| Compound | Theory | Remark | Harmonic free energy of adsorption at 10 Pa (200 °C) [eV] | Harmonic free energy of adsorption at 10 Pa (300 °C) [eV] | Harmonic free energy of adsorption at 10 Pa (400 °C) [eV] |
|---|---|---|---|---|---|
| AlHCl2 adsorbed on Al/Cu-terminated θ-CuAl2(101) | rev-vdW-DF2 | this method missed its lab check on binding energies | -0.15 | 0.11 | 0.36 |
| AlClF2 adsorbed on Al-terminated NiAl(100) | rev-vdW-DF2 | this method missed its lab check on binding energies | -1.42 | -1.16 | -0.90 |
| NiI2 adsorbed on Al-terminated Ni2Al3(10-11) | r²SCAN+rVV10//rev-vdW-DF2 | the same calculation in rev-vdW-DF2 missed its lab check on binding energies | -4.16 | -3.88 | -3.61 |